DFT results

[PBEsol+D3(BJ)] triclinic Li₃Tl₁₂S₂F₁₃ (#1), near pair (remark: doubtful: it includes the strain energy of another functional's geometry): E_int of the pair (< 0 for attraction) = -2.672 eV
[r2SCAN+rVV10] monoclinic ScAg₃As₂O₇N (#8), near pair (remark: doubtful: it includes the strain energy of another functional's geometry): E_int of the pair (< 0 for attraction) = -0.537 eV